Calculated properties

Within r2SCAN+rVV10, K₂TlPaS₄ in P2/m, no. 10 is found to have an energy separation ΔE to the next valence band of 0.90 eV.
Pd<sub>6</sub>ZnAs<sub>2</sub> in C2/m, No. 12 was studied in r²SCAN, where its shortest Pd–As bond length equals 2.53 Å and its shortest Pd–Zn bond length equals 2.60 Å.
AgGaAl<sub>14</sub> in Amm2, No. 38 was studied in r²SCAN, where its ε<sub>1</sub> at 633 nm equals -57 and its absorptive part ε<sub>2</sub> of the complex permittivity for 633 nm light equals 26.
VPt5 in Cmmm was studied in r²SCAN, where its fractional change in magnetic moment per fractional change in volume equals 2.37 and its hydrostatic bulk modulus equals 256 GPa.
Within r²SCAN, Ba3ScAl2O8 in C2/m is found to have an onset of opposite-spin states below the top of the valence band of 0.02 eV and an energy separation between the spin-up and spin-down conduction band minima of 3.56 eV.
La3SbSe2 in Immm was studied in r2SCAN+rVV10, where its CIELAB lightness L* equals 56, its CIELAB a* equals -4, its b* (CIELAB color) equals -1 and its C*<sub>ab</sub> equals 4.
Within r²SCAN, FePt<sub>12</sub>Sn<sub>3</sub> in P4/mmm, No. 123 is found to have a Fermi-level density of states g(E<sub>F</sub>) in the presence of SOC of 0.40 per eV per atom.
KSnH in P2<sub>1</sub>/m, No. 11 was studied in r2SCAN+rVV10, where its energy above hull (E<sub>hull</sub>) equals 0.0 meV per atom, its atomisation energy per atom equals 2.52 eV/atom, its mass per unit volume equals 3.27 g/cm³ and its spin-orbit-corrected formation energy per atom equals -0.276 eV/atom.